Simulation summary

With r2SCAN+rVV10, we obtain for the reaction Si-H* + GaMe3 → Si-GaMe2* + CH4 (ligand exchange on a hydrogen-ended surface) on Si(111), with one H on each top Si atom (1.15 nm² cell) (remark: not checked against measurements) an activation barrier (from the adsorbed state) of 1.11 eV, a transition-state energy (relative to the separated reactants) of 0.72 eV, a reverse barrier (from the adsorbed products) of 1.80 eV and an overall barrier (largest rise from any state to a later one, desorption included) of 1.11 eV.

With r2SCAN+rVV10, we obtain for the etch step (*O)3Sn(OH) + HF(g) + H2O(g) → (*O)3SnF + H2O(g) + H2O(g) (HF replacing OH, with H2O as the proton's relay; Sn in place of the reacting Si atom) on (101)-oriented α-cristobalite SiO2 with 4.9 single surface silanol groups per square nanometer (1.63 nm² surface cell) (remark: this method missed its lab check on barriers; a barrierless path may exist; a higher saddle may lie on the way; a lower adsorbed state, with the proton already passed, may exist; the saddle covers only a later part of the step) an activation barrier (from the adsorbed state) of 0.33 eV and an overall barrier (largest rise from any state to a later one, desorption included) of 1.65 eV.